GeSi2 (P-3m1), P substituting for Ge (next to 4 Ge), 1 in 16; PET-MAD-S 1.6 (machine-learned potential); substitution energy: 0.25 eV
CdHg₂ZnS₄(100) slab (No. 121), 14.3 Å thick; r2SCAN; E_surf: 0.69 J/m2
RuRh₄Pt₄ (No. 139); PET-OMat-S (machine-learned potential); c44: 130.5 GPa; isotropic Poisson ratio (VRH): 0.305; polycrystalline P-wave velocity: 4.913 km/s; transverse sound velocity v_t of the polycrystalline aggregate: 2.601 km/s; Debye temperature from elastic constants: 353.3 K
MgLa₄Ru (No. 216), Fe_Ru, site fraction 1/4; PBEsol; substitution energy: 0.97 eV